We ran r²SCAN on a random solid solution of Mg<sub>0.875</sub>Cr<sub>0.125</sub>O (#225) and found that its mean sizes of spin moments in atomic spheres (Cr) is 3.10 μB.
When a random solid solution of Zn<sub>0.933</sub>Ru<sub>0.067</sub>Se (#216) is calculated with r²SCAN, the mean sizes of spin moments in atomic spheres (Ru) is 1.22 μB.
When a random solid solution of Mg<sub>0.75</sub>Mn<sub>0.25</sub>Se (#186) is calculated with r2SCAN+rVV10, the mean sizes of spin moments in atomic spheres (Mn) is 4.30 μB.